Simulation summary

LDA predicts that the (010) surface of NiV2S4 (C2/m) (4.8 Å film) has a workfunction of 5.4 eV.
optPBE-vdW gives Sc$_4$FeTe(001) (No. 15) (d$_{slab}$ = 5.1 Å) an electronic DOS in a window of about ±0.2 eV centered on the Fermi energy of 1.226 states/eV per atom.
SOGGA11 predicts that copper incorporated on the cobalt sublattice in TaCo$_3$ (No. 194) (site fraction 1/18) (remark: doubtful: it includes the strain energy of another functional's geometry) has a substitution energy of 0.5 eV.
PBEsol gives zirconium incorporated on the tungsten sublattice in scheelite-type BaWO$_4$ (site fraction 1/8) a total spin moment m$_s$ of the cell of 2 μ_B and a largest single-site spin moment (m$_{max}$) of 0.371 μ_B.
vdW-DF-cx gives Pt$_2$Se$_3$Te (No. 156) an electronic DOS in a window of about ±0.4 eV centered on the Fermi energy of 0.314 states/eV per atom.
PET-MAD-S 1.6 (machine-learned potential) gives Hg$_2$Al$_3$GaSe$_4$ (No. 8) a Voigt–Reuss–Hill shear modulus of 10.28 GPa, a VRH Young's modulus of 26.01 GPa, a maximum zone-centre phonon frequency ω$_{max}$ of the modelled cell of 439.3 cm⁻¹, an excess enthalpy over a mechanical mixture of C2/m HgGa$_2$Se$_2$ and C2/m HgAl$_2$Se$_2$ of -4.925 meV atom⁻¹, a ν$_{VRH}$ of 0.266 and a v$_L$ (polycrystal) of 2.492 km s⁻¹.
MGGAC predicts that sodium incorporated on the germanium sublattice in α-cristobalite GeO$_2$ (site fraction 1/8) has a total spin moment m$_s$ of the cell of 1.001 μ_B and a largest single-site spin moment (m$_{max}$) of 0.450 μ_B.
HSEsol predicts that ZrNb$_2$C$_2$(100) (No. 71) (d$_{slab}$ = 4.8 Å) has a theoretical band gap E$_g$ of 0.0 eV.
PBEsol predicts that scandium incorporated on the aluminum sublattice (site 1 of 2) in D022 VAl$_3$ (No. 139) (site fraction 1/27) (remark: doubtful: the average over energy may be far from the value at the Fermi level itself, and can even change the other way) has an electronic DOS in a window of about ±0.4 eV centered on the Fermi energy of 0.366 states/eV per atom.
TM predicts that the (010) surface of Sc3BiS6 (P21/m) (3.8 Å film) has a theoretical band gap E$_g$ of 2.3 eV.
PBEsol gives CuPtSb (No. 64) a V/N of 17 Å^3/atom.
RS-DDH gives arsenic incorporated on the oxygen sublattice (next to 1 Sn) in Ruddlesden-Popper Ba$_2$SnO$_4$ (site fraction 1/20) (remark: doubtful: the run may have ended in a false, metastable or unconverged electronic or spin state) a theoretical largest eigenvalue gap in the neighborhood of the Fermi level of 2.079 eV and a theoretical energy of the lowest unoccupied state relative to the highest occupied state of 0.000 eV.